DFT results

crystal & space group & system & method & result & measured \\
\hline
Cu$_2$Au$_5$In & I4/mmm, no. 139 & - & r²SCAN & shear modulus 26 GPa; Young's modulus 73 GPa & - \\
Cu$_2$NiTiO$_4$ & P2/c, no. 13 & - & r²SCAN+U & volume 11 Å³ per atom & - \\
barium selenide & P6$_3$/mmc, no. 194 & - & HSE06 & calculated band gap 3.0 eV & BaSe (Fm-3m): band gap = 3.7 eV \\
famatinite In$_{0.25}$Ga$_{0.75}$As & - & - & HSE06 & calculated band gap 1.1 eV & In0.25Ga0.75As (alloy, F-43m): band gap = 1.18 eV (film, strained on GaAs, optical measurement) \\
Hf$_3$SbN$_2$ & P6$_3$/mmc, no. 194 & - & r²SCAN & volume 15 Å³ per atom & - \\
Hg3SiS2F6 & P-3m1 & - & HSE06+D3 & volume 17 Å³ per atom & - \\
Ti(CN2)2 & Pn-3m & - & HSE06 & calculated least direct gap 2.72 eV & - \\
ordered Mg$_{0.8}$Cd$_{0.2}$S & C2/m, no. 12 & (101) facet & r²SCAN+rVV10 & surface energy 0.6 J/m² & - \\